crystal & system & theory & remark & mean interatomic distance of the Si-Ru bonds to the surface [angstrom] & mean fragment charge (Bader) for the largest adsorbed piece of a molecule [e] & change in the surface-normal dipole moment per cell compared with the uninhibited surface, positive if its positive end is on the vacuum side [e Å] \\
\hline
bare ruthenium(0001) & full inhibitor layer of butylsilane (bound by SiH3(nBu) → SiC4H10* + H2), 1.57 nm² supercell, coverage of 6.3 molecules/nm² & r2SCAN+rVV10 & some protons have moved & 2.36 & 0.81 & 1.69 \\